optB88-vdW run on Sc₂GaAlO₆ (space group Cm) finished: electron band mass = 0.64 m_0
TPSS run on cubic SrZrO3 (space group Pm-3m) finished: electron band mass = 0.50 m_0